HSE run on tetragonal Au2IrMg3 (P4/mmm, #123), (110) facet, 4.4 Å thick layer (remark: doubtful: it includes the strain energy of another functional's geometry) finished: surface energy γ = 1.18 J/m^2
HSE run on keatite (silicon(IV) oxide) finished: calculated maximum bandgap in the neighbourhood of the Fermi energy = 7.555 eV, calculated highest occupied to lowest unoccupied eigenvalue gap = 7.555 eV; vs measured: SiO2 (amorphous, fused silica): band gap 9.0 eV (298 K)
SevenNet-0 (machine-learned potential) run on AlBiO3 (C2/m) finished: volume = 12.5 Å3/atom
r²SCAN run on tetragonal Rh2YAs2 (P4/nmm, #129), Rh_i[0] defect, 30 atoms per supercell finished: maximum change in position of a host atom = 0.409 angstrom
GGA-PBEsol run on Mg3BN3 (P63/m), (0001) surface, 6.7 Å film finished: electron affinity = 2.95 eV
rev-vdW-DF2 run on SiSb2Te4 (R-3m), sheet, 2 layers (remark: doubtful: the gap is so narrow that the bands may be inverted) finished: electron effective mass = 0.08 mₑ
AM05 run on monoclinic In2AgTe3I (Cm, #8), (010) facet, 11.1 Å thick layer finished: ionization potential (IP) = 4.82 eV
mBEEF run on monoclinic HfCrCN (Cm, #8), V_Cr[0] defect, 32 atoms per supercell (remark: doubtful: the moment doesn't fit the electron count, so bands are partly filled on this k-mesh) finished: total spin magnetic moment of the cell = 2.502 Bohr magnetons, maximum site-projected spin moment = 2.667 Bohr magnetons
LDA run on tetragonal ZnRh3Nb2 (P4/mmm, #123), (110) facet, 4.1 Å thick layer finished: WF = 4.24 eV
MS0 run on Ag2Al (P4/nmm), Pt substituting for Ag (next to 12 Ag), 1 in 16 (remark: doubtful: it includes the strain energy of another functional's geometry) finished: substitutional energy = 0.04 eV
LDA run on tetragonal Ti2As (I4/mmm, #139), (001) facet, 7.0 Å thick layer (remark: doubtful: it includes the strain energy of another functional's geometry) finished: surface energy γ = 1.73 J/m^2
r²SCAN+D3(BJ)-ATM+SOC run on monoclinic TaCuSrS4 (P21/m, #11) (remark: doubtful: it includes the strain energy of another functional's geometry) finished: heat of formation = -1.33 eV atom⁻¹